Calculations on Mn2CsSbBr2 (space group Cmm2) with r²SCAN yield a largest local moment of 4.35 μ_B, a saturation magnetization of 0.10 T, an absolute DOS spin polarization at E_F of 73 % and an energy by which FM order is favored over the best competing order of -81 meV per magnetic atom.

Calculations on CuSrF6 (space group P-1) with r²SCAN yield a largest local moment of 0.55 μ_B, a saturation magnetization of 0.00 T and an energy by which FM order is favored over the best competing order of -5 meV per magnetic atom.

Calculations on GeTaSe4 (space group Pnnm) with r²SCAN+rVV10 yield a largest local moment of 0.37 μ_B, a saturation magnetization of 0.00 T, an absolute DOS spin polarization at E_F of 0.00 % and an energy by which FM order is favored over the best competing order of -26 meV per magnetic atom.

Calculations on FeLiS2 (space group R3m) with r²SCAN yield a largest local moment of 3.46 μ_B, a saturation magnetization of 0.00 T and an energy by which FM order is favored over the best competing order of -250.3 meV per magnetic atom.

Calculations on Lu2IrO5 (space group C2/m) with r²SCAN (remark: the magnetic order is undecided) yield a largest local moment of 0.52 μ_B, a saturation magnetization of 0.11 T, an absolute DOS spin polarization at E_F of 100 % and an energy by which FM order is favored over the best competing order of 0.2 meV per magnetic atom.

With r²SCAN, we obtain for Mn6Ba2Li2P4OSe2 (space group I4/mmm) a largest local moment of 3.89 μ_B, a saturation magnetization of 0.00 T and an energy by which FM order is favored over the best competing order of -413 meV per magnetic atom.

Calculations on Ag2TiNbS4 (space group P21/m) with r²SCAN+rVV10 yield a largest local moment of 0.50 μ_B, a saturation magnetization of 0.00 T, an absolute DOS spin polarization at E_F of 0.00 % and an energy by which FM order is favored over the best competing order of -14 meV per magnetic atom.

Calculations on VO2 (space group P21/c) with r²SCAN+U yield a largest local moment of 0.80 μ_B, a saturation magnetization of 0.35 T and an energy by which FM order is favored over the best competing order of 15 meV per magnetic atom.

Calculations on TcSn2O6 (space group P-31m) with r²SCAN yield a largest local moment of 1.77 μ_B, a saturation magnetization of 0.00 T and an energy by which FM order is favored over the best competing order of -11.9 meV per magnetic atom.

Calculations on Fe2SeS2 (space group P-1) with r²SCAN+rVV10 yield a largest local moment of 3.24 μ_B, a saturation magnetization of 0.06 T, an absolute DOS spin polarization at E_F of 44 % and an energy by which FM order is favored over the best competing order of -275 meV per magnetic atom.

Calculations on Cu3TlO4 (space group Fm-3m) with r²SCAN+U yield a largest local moment of 0.58 μ_B, a saturation magnetization of 0.00 T and an energy by which FM order is favored over the best competing order of -67 meV per magnetic atom.

With r²SCANh, we obtain for Fe3O4 (space group Pmma) a largest local moment of 3.76 μ_B, a saturation magnetization of 0.62 T and an energy by which FM order is favored over the best competing order of -176 meV per magnetic atom. Measurements on Fe3O4 (Fd-3m) find an ordered moment of 3.82 μB (for Fe, A site, polarized neutron diffraction). Measurements on Fe3O4 (spinel, Fd-3m) find a saturation magnetisation of 0.6 T (298 K).

Calculations on VMn2O4 (space group Cm) with r²SCAN+U yield a largest local moment of 4.13 μ_B, a saturation magnetization of 0.00 T and an energy by which FM order is favored over the best competing order of -21.2 meV per magnetic atom.

With r²SCAN+rVV10, we obtain for CdScCeH7 (space group C2/m) a largest local moment of 0.89 μ_B, a saturation magnetization of 0.00 T, an absolute DOS spin polarization at E_F of 0.00 % and an energy by which FM order is favored over the best competing order of -34 meV per magnetic atom.

With r²SCAN, we obtain for Al3Mn20C6 (space group C2) a largest local moment of 3.09 μ_B, a saturation magnetization of 0.00 T, an absolute DOS spin polarization at E_F of 0.00 % and an energy by which FM order is favored over the best competing order of -77 meV per magnetic atom.

Calculations on FeTiAs2 (space group P-3m1) with r²SCAN yield a largest local moment of 2.85 μ_B, a saturation magnetization of 0.00 T, an absolute DOS spin polarization at E_F of 0.00 % and an energy by which FM order is favored over the best competing order of -94 meV per magnetic atom.